single Ir adatom at a B-type step on Ir(111) with Ge in every other edge site by r²SCAN+rVV10 (remark: this method missed its lab check on barriers; the adatom is metastable, as it's lower once it enters or rearranges the surface; the program warned about an electronic state; the added element's arrangement is assumed) -> downhill hopping barrier across the step, from the upper edge 0.682 eV, activation energy for step descent via the exchange mechanism, starting at the upper edge 0.112 eV